DFT results

Q: What does r2SCAN+rVV10 give for tetragonal AgGaSiSe4 [I-4, No. 82] (absolute temperature 600 K)?
A: The phonon frequency below which 50% of the heat is carried is 26 cm-1 and the phonon frequency below which 90% of the heat is carried is 76 cm-1.